First-principles data

| compound | symmetry | method | remark | B/G ratio | speed of longitudinal sound waves [km/s] | shear sound velocity [km/s] | Debye sound velocity vD [km/s] | θD [K] | minimum lattice thermal conductivity [W/(m·K)] |
|---|---|---|---|---|---|---|---|---|---|
| GaCuY | Pnma, #62 | r2SCAN | metallic, and in good metals electrons carry most of the heat | 1.64 | 4.92 | 2.85 | 3.17 | 354 | 0.84 |